First-principles data

Calculations on an isolated sheet of Pt3Se4Te2 (space group Cm) (layer count 2) with HISS+SOC (remark: doubtful: this k-mesh is coarse for a metal) yield a CBM depth below vacuum of 4.0 eV.
Calculations on C substituting for P in a sheet of CaPS3 (1 in 6) with HSE (remark: doubtful: the cell's symmetry or starting geometry may have kept it from a lower structure) yield a CBM depth below vacuum of 6.3 eV.
With TASK, we obtain for KBr2(010) surface (space group C2/m) (slab thickness = 4.9 Å) a CBM depth below vacuum of 3.6 eV.
With HISS, we obtain for SrMg2As2(10-11) surface (space group P-3m1) (slab thickness = 6.8 Å) a CBM depth below vacuum of 2.0 eV.